GeSn2N4 in P2_1/m, No. 11 ([001] axis strained uniaxially by +2%) was studied in DFT (PBEsol) (remark: doubtful), where its hole conductivity effective mass (directional harmonic mean) equals 3.619 m0.